Crystal	Space group	Case	Functional	Remark	Result
Mg2La2Pd	I4/mmm, tetragonal	+3% isotropic strain within the (001) plane	HSE06 hybrid DFT	-	energy relative to the unstrained cell 8.808 meV/atom; mean in-plane stress, positive in tension 1.791 GPa
orthorhombic Cd2SnO4	-	+2.4% isotropic strain within the (100) plane	DFT (PBEsol)	-	energy relative to the unstrained cell 9.776 meV/atom; mean in-plane stress, positive in tension 5.001 GPa
beta-HgS	F-43m	+1% uniaxial strain along [001], other dimensions held	PET-MAD-S 1.6+D3(BJ) (machine-learned potential)	-	energy relative to the unstrained cell 0.503 meV/atom; uniaxial stress, positive in tension 0.623 GPa
AlSiTe3	C2/m	+1% biaxial strain in the (001) plane	rVV10	-	energy relative to the unstrained cell 2.022 meV/atom; mean in-plane stress, positive in tension 1.056 GPa
L10 AuCu	P4/mmm	+2% uniaxial strain along [100], other dimensions held	r2SCAN+SOC	doubtful	energy relative to the unstrained cell 3.963 meV/atom
PtSe	R3m, rhombohedral	+3% biaxial strain parallel to (0001), zero out-of-plane strain	PET-OMAD-S (machine-learned potential)	-	energy relative to the unstrained cell 27.22 meV/atom; mean in-plane stress, positive in tension 7.072 GPa
YTeH	P-6m2, hexagonal	uniaxial strain ε = -1.2% along [0001]	MS-PBEl	-	energy relative to the unstrained cell 1.221 meV/atom; uniaxial stress, positive in tension -1.534 GPa
MgCdZn2S4	R3m	-3.6% uniaxial strain along [11-20], other dimensions held	r2SCAN meta-GGA	-	energy relative to the unstrained cell 9.324 meV/atom; uniaxial stress, positive in tension -3.910 GPa